At the DFT-r2SCAN level, Ir2TaV in P4/mmm, tetragonal (3/3 superlattice) shows a D(E) averaged from about 0.4 eV below to about 0.4 eV above E_F of 0.899 states/eV per atom.
At the DFT-r2SCAN level, AlInB4 in Pmma (2 + 2 superlattice) shows a D(E) averaged from about 0.4 eV below to about 0.4 eV above E_F of 0.152 states/eV per atom, an isotropic shear modulus μ (Hill approximation) of 70.22 GPa, an E_VRH of 184.0 GPa, a ν (Hill average) of 0.310, an aggregate compressional wave velocity V_P of 7.086 km s⁻¹ and a v_t (polycrystal) of 3.715 km s⁻¹.
At the DFT-r2SCAN level, AsGaInN in P3m1, trigonal shows a D(E) averaged from about 0.4 eV below to about 0.4 eV above E_F of 0.079 states/eV per atom.
At the vdW-DF3-opt1 level, HfSe2TaTe2 in Cm, monoclinic shows a D(E) averaged from about 0.4 eV below to about 0.4 eV above E_F of 0.473 states/eV per atom.
According to rMS-RPBEl, COTi2 in P4/mmm, tetragonal has a D(E) averaged from about 0.4 eV below to about 0.4 eV above E_F of 0.453 states/eV per atom.
At the vdW-DF3-opt2 level, NbMo5 in C2/m shows a D(E) averaged from about 0.4 eV below to about 0.4 eV above E_F of 0.570 states/eV per atom.
At the DFT-r2SCAN level, B2IrRhSr in P2/c, monoclinic (2/2 superlattice) shows a D(E) averaged from about 0.4 eV below to about 0.4 eV above E_F of 0.193 states/eV per atom.
At the BEEF-vdW level, W2RhCo in P4/mmm shows a D(E) averaged from about 0.4 eV below to about 0.4 eV above E_F of 0.723 states/eV per atom.